We ran r2SCAN with semicore states on an In atom (bonded to 6 O at 2.08 to 2.34 Å) in a-InGaO (In:Ga = 3:1) (defect-free, quenched sample 8) (remark: such values missed their lab check, which had only other elements; a learned potential made the glass) and found that its quadrupole coupling C_Q of ¹¹⁵In is 180 MHz.
When the band of the bend of CH bonded to two C and Hf (the 5th highest in wavenumber of 6 such; 4 modes per cell) at the reacting site after the step O-H* + HfCp2Me2 → O-Hf(C5H5)2Me* + CH4 on (101) surface of α-cristobalite SiO2 with 4.9 Q³ silanols/nm² (1.6 nm² cell) is calculated with PBEsol (remark: not checked against measurements; the product may have lower forms; rough, from few k-points), the infrared intensity (per cell, summed over both in-plane directions) is 46 km/mol.
We ran r2SCAN on r2SCAN+rVV10 geometries on a C atom (in C5HF6O2; bonded to 3 F and C; one of 2 alike) of reacted hexafluoroacetylacetone (enol) (split into C5HF6O2 (on Hf) and H (on O)) on hydroxylated monoclinic HfO2(-111), with 2.3 terminal OH, 2.3 bridging OH and 2.3 H2O per nm² (coverage 0.76 per nm²) (remark: other products may be lower) and found that its Bader charge of C (ground state) is 1.83 e, its Bader charge of C (with the core hole, counting its charge) is 0.89 e, its adsorbate's gain of Bader electrons with the core hole (which overstates the charge transfer) is 0.10 and its range of the initial-state C 1s shifts over the like atoms (highest less lowest) is 0.22 eV.
When AlH3(N(CH3)3)* → AlH3* + N(CH3)3* on Mo(110) precovered with 5.3 I per nm² (1.12 nm² cell) is calculated with RPBE//rev-vdW-DF2 (remark: the layer rearranges into a higher form than its reference, and a lower one may exist; no saddle, and the path may rise further), the energy of the proposed path's top relative to the gas-phase reactant is -0.01 eV.
When a Cl atom (in Cl3Ti; bonded to Ti; one of 3 alike) of the adsorbed product of the step O-H* + TiCl4 → O-TiCl3* + HCl on Ge(100)-(2×1) with every dimer capped by one OH and one H, the OH groups aligned on one side of the row (coverage 0.78 per nm²) is calculated with HSE06 ΔSCF on r2SCAN+rVV10 geometries (remark: its lab check passed, but had no case like this; the product may have lower forms), the core-level Cl 2p3/2 binding energy (from the vacuum level of the adsorbate-free surface, calibrated to one measured line) is 203.82 eV.
When the reaction ScBr3* + Al* → ScBr2* + AlBr* on Al/Sc-terminated Al3Sc(111) precovered with 16.4 Al per nm² (1.16 nm² cell) is calculated with optB88-vdW//rev-vdW-DF2 (remark: the same calculation in rev-vdW-DF2 missed its lab check on clean surfaces' barriers; the surface itself rearranges; the layer rearranges into a lower form than its reference; an adsorbed state may be short-lived), the activation barrier from the separately adsorbed reactants is 0.59 eV.
We ran a mean-field microkinetic model on r2SCAN+rVV10//rev-vdW-DF2 (worse than guessing on published processes) on thermal ALD of NiAl on Al/Ni-terminated NiAl(110) from Ni(dmap)2, then AlH3(N(CH3)3) (doses: 10 Pa for 2 s then 100 Pa for 10 s, with 5 s purges, dmap: 1-dimethylamino-2-propoxide) (remark: this model missed its lab check; growth from the precursor alone may be false; the model has no sink for the precursor's carbon, so any that stays limits growth; the cycles deposit an excess of the co-reactant's metal, off the film's composition, with solid Al2O3 favoured; the amount may depend on the film's assumed reach; the co-reactant alone keeps depositing its own metal) and found that its net Al growth per cycle (400 °C) is 3.8e+06 atoms/nm² and its net Ni growth per cycle (400 °C) is 4.6 atoms/nm².
When Ni(Si) in RuSi [Pm-3m] is calculated with r2SCAN (remark: not checked against measurements; may not be converged with the cell's size), the solution energy (against bulk Ni and bulk Si) is 0.76 eV.
We ran LAK ΔSCF on r2SCAN geometries on an In atom (neighbours O at 2.07, 2.19, 2.22, 2.27 and 2.35 Å; H at 1.83 Å; nearest metal In at 3.12 Å; 1.83 Å from the defect) at interstitial H (charge -1; as H on metal; nearest metals In at 1.8 Å, In at 2.1 Å, In at 2.4 Å, Zn at 3.0 Å and Zn at 3.1 Å) in amorphous In-Zn oxide (In:Zn = 2:1) (remark: not checked against measurements; a learned potential made the glass; usually not the lowest form at this charge; without the cell's charged background, about 0.2 eV higher per unit of positive charge) and found that its core-level In 3d binding-energy shift (relative to its element's mean in the defect-free film) is -0.44 eV.
We ran r2SCAN on an O atom (bonded to 2 In and 1 Zn; 3.56 Å from the defect) at an O vacancy (charge +2; the missing O was bonded to 2 In and 1 Ga; nearest metals Ga at 2.1 Å, In at 2.3 Å, In at 3.2 Å, In at 3.2 Å and Zn at 4.0 Å) in amorphous InGaZnO4 of low density (4.75 g/cm³) (remark: such values missed their lab check; a learned potential made the glass; includes a lasting rearrangement of the glass) and found that its quadrupole coupling C_Q of ¹⁷O is 3.67 MHz and its field-gradient asymmetry η is 0.45.
We ran r2SCAN+rVV10 on a gain peak (mostly the antisymmetric deformation of CH3 bonded to N) in the infrared difference spectrum (after less before, reacting groups only, field normal to the surface, 20 cm-1 line width) of the step SiMe3* → SiMe2* + Me* (earlier: SiMe3(NMe2) dissociates at its bond to NMe2) on clean Ir(111) (1.0 nm² cell) (remark: such values missed their lab check in r2SCAN+rVV10; the product may have lower forms) and found that its harmonic wavenumber is 1462 cm-1.
When a bilayer of GaSe-type Ga2SSe (Se-Ga-Ga-S from the bottom) on PtSe2 with its upper layer shifted 1/6 of the cell's long diagonal from AbC CbbC stacking (sites lettered from the bottom, anions in capitals, strained to a common lattice, AbC AccA is at 1/3) is calculated with r2SCAN+rVV10 (remark: not checked against measurements), the energy relative to AbC AccA stacking is 46.00 meV per unit cell, the interlayer spacing between the facing atomic planes is 3.605 Å and the electrostatic potential step (vacuum above minus below) is -112.5 mV.
When Nb2/Rh(111) (lowest form found, unreacted with the surface) is calculated with PBEsol (remark: the same calculation in r2SCAN+rVV10 missed its lab check), the binding energy per atom against isolated adatoms (positive if bound) is -0.20 eV, the energy to detach one atom as an isolated adatom is -0.39 eV and the energy per atom relative to the bulk metal is 0.23 eV.
We ran RPBE//rev-vdW-DF2 on CCCC(C)O on η2-CuAl(001) with mixed Al/Cu termination (cell axes ordered b < c < a) (remark: the same calculation in rev-vdW-DF2 missed its lab check; the surface itself rearranges) and found that its formation energy (against CH4(g), H2O(g) and H2(g)) is 10.53 eV.
When titanium segregated at the Rh(111)∥N-terminated wz-AlN(000-1) coincidence interface (most stable site, one solute atom per 0.75 nm², matched at 4:3 surface cells, rotated by 30°, AlN strained by -0.1% and -0.1%) is calculated with r2SCAN (remark: an idealized interface, with no sites tried inside the AlN), the shortest Ti-N distance from the solute is 2.26 Å, the shortest Ti-Rh distance from the solute is 2.58 Å, the shortest Ti-Al distance from the solute is 2.81 Å, the Bader charge of the Ti solute is 1.68 e and the Voronoi volume of the Ti solute is 12.9 Å³.
We ran r2SCAN+rVV10 on magnesium- and titanium-codoped wurtzite AlN, with 16.7% and 16.7% of cation sites occupied, respectively ((0001) film at -1% biaxial strain, one quasi-random Al32Mg8Ti8N48 cell, lowest unconstrained path found for polarization reversal in 48 formula units) and found that its volume per cation site (at the transition state) is 21.91 Å³, its c/a ratio (at the transition state) is 1.613 and its calculated band gap (at the transition state) is 1.84 eV.
When an O atom (bonded to 2 In and 2 Zn; 2.71 Å from the defect) at an O vacancy holding two H (charge +2; as one H on metal and a hydroxyl; the missing O was bonded to 3 In and 1 Zn; nearest metals Zn at 1.7 Å, In at 2.0 Å, In at 2.6 Å, In at 3.0 Å and In at 3.6 Å) in a-InZnO (In:Zn = 1:3) is calculated with r2SCAN (remark: such values missed their lab check; a learned potential made the glass), the quadrupole coupling C_Q of ¹⁷O is -3.06 MHz and the field-gradient asymmetry η is 0.11.
When Pd(Zr) in ZrSiO4 [I41/amd] is calculated with r2SCAN with HSE06 band edges (remark: less sure for a partly filled d or f shell; the host's gap may be too narrow), the transition level above valence band (0/-1) is 2.03 eV, the transition level below conduction band (0/-1) is 4.42 eV, the transition level above valence band (-1/-2) is 3.13 eV and the transition level below conduction band (-1/-2) is 3.31 eV.
We ran transition-state theory on rev-vdW-DF2//r2SCAN+rVV10 on the etch step (*Si)3SiCl + H(g) → (*Si)2SiHCl + *Si• (H• breaking the Si-Si back bond) on Si(111) with every top Si atom bearing a single Cl (1.15 nm² cell) (remark: r2SCAN+rVV10 missed its lab check on barriers; semilocal DFT tends to lower or remove radicals' barriers; the saddle may be that of another motion) and found that its log10 of the rate of crossing the barrier in s⁻¹ (from the gas at 1 Torr, per free site, 25 °C) is 2.0, its log10 of the rate of crossing the barrier in s⁻¹ (from the gas at 1 Torr, per free site, 250 °C) is 3.3 and its log10 of the rate of crossing the barrier in s⁻¹ (from the gas at 1 Torr, per free site, 600 °C) is 4.0.
We ran optB88-vdW//rev-vdW-DF2 on the reaction MoO2Br2(g) + 2 (CH3)2NNH2(g) → MoN(s) + Br2(g) + 2 HCN(g) + 2 CO(g) + 7 H2(g) + 1/2 N2(g) (remark: this method missed its lab check, putting depositions too far uphill) and found that its electronic reaction energy is 6.90 eV, its reaction free energy with each gas at 1 bar (200 °C) is -0.81 eV, its reaction free energy with each gas at 1 bar (300 °C) is -2.05 eV and its reaction free energy with each gas at 1 bar (400 °C) is -3.31 eV.
We ran PBEsol on an anatase cell of 12 TiO2 units with 4 Zn and 8 Sb occupying Ti positions (lowest arrangement found, stress-free, space group Cm, the ideal anatase cell's axes a ≤ b) (remark: the same calculation in r2SCAN+rVV10 missed its lab check) and found that its soft-mode frequency along a is 249 cm-1, its soft-mode frequency along b is 210 cm-1 and its soft-mode frequency along c is 346 cm-1.
We ran r2SCAN molecular dynamics on the recoil ejection of Ga from the surface of bare GaSb(110) (kick along the outward normal to the Ga atom, which has 3 Ga-Sb bonds to the surface and lies 0.77 Å below the highest atom, 1.58 nm² cell at 0 K, one trajectory after a recoil of 5.505 eV) and found that its kinetic energy of the Ga along the normal (at 14.65 fs) is 4.89 eV, its kinetic energy of the Ga along the normal (at 27.32 fs) is 4.02 eV, its kinetic energy of the Ga along the normal (at 44.29 fs) is 3.23 eV, its kinetic energy of the Ga along the normal (at 62.57 fs) is 2.94 eV, its kinetic energy of the Ga along the normal (at 78.45 fs) is 2.67 eV and its kinetic energy of the Ga along the normal (at 98.88 fs) is 2.21 eV.
We ran HSE06 on Ba(Zr) in monoclinic ZrO2 [P21/c] (charge -1, spin 1/2, about C1 symmetry, nucleus: O with 3 Zr at 2.06 to 2.14 Å, 2.7 Å from the atom with the most spin) (remark: this charge is never the stable one) and found that its principal ¹⁷O hyperfine value (smallest in size) is -1.27 MHz, its principal ¹⁷O hyperfine value (middle in size) is -1.40 MHz, its principal ¹⁷O hyperfine value (largest in size) is -12.2 MHz and its core-polarization part of the isotropic ¹⁷O hyperfine coupling is 2.85 MHz.
When the reaction Si3H8* → SiH3SiH2* + SiH3* on Si-terminated C54-TiSi2(111) precovered with 5.9 I per nm² (1.36 nm² cell) is calculated with harmonic transition-state theory on r2SCAN+rVV10//rev-vdW-DF2 (remark: the same calculation in rev-vdW-DF2 missed its lab check on clean surfaces' barriers; it may split as it lands; the layer has a lower arrangement that the search missed; the layer rearranges into a higher form than its reference, and a lower one may exist), the log10 of the forward rate constant in s⁻¹ (200 °C) is -2.4, the log10 of the forward rate constant in s⁻¹ (300 °C) is -0.2 and the log10 of the forward rate constant in s⁻¹ (400 °C) is 1.3.